Ag impurity at the (11-24) symmetric tilt boundary with [1-100] tilt axis in hexagonal close-packed Ru, solute coverage of one atom per 0.65 nm² | DFT (r2SCAN) (remark: this method missed its lab check) | ΔE_seg for the most stable segregation site, bulk Ru substitutional reference (negative = attractive) -1.25 eV
Cl at the coincidence-site interface formed by Ru(0001) and wurtzite-type AlN(000-1) with N termination, solute replacing the most compressed Ru atom, one per 0.76 nm², 4:3 surface-cell coincidence, 30° rotation, strain on AlN 0.5% and 0.5% | DFT (r2SCAN) (remark: not checked against measurements; an idealized interface, with no sites tried inside the AlN) | segregation energy ΔE_seg from a bulk Ru substitutional site (negative if bound) 0.03 eV
Zn-segregated Ru(0001)/TaN(0001) coincidence interface, with TaN in the WC prototype and Ta-terminated, one impurity atom per 1.01 nm², near-coincidence match of 16:13 surface cells, in-plane rotation 13.9°, misfit accommodated by straining TaN 2.2% and 2.2% | DFT (r2SCAN) (remark: not checked against measurements; an idealized interface, with no sites tried inside the TaN) | ΔE_seg for the most stable segregation site, bulk Ru substitutional reference (negative = attractive) -0.56 eV
Mg segregant at the N-terminated Ru(0001)/TiN(111) coincidence interface, one impurity atom per 1.01 nm², near-coincidence match of 16:13 surface cells, in-plane rotation 13.9°, misfit accommodated by straining TiN 0.3% and 0.3% | DFT (PBEsol) (remark: not checked against measurements; an idealized interface, with no sites tried inside the TiN) | ΔE_seg for the most stable segregation site, bulk Ru substitutional reference (negative = attractive) -2.17 eV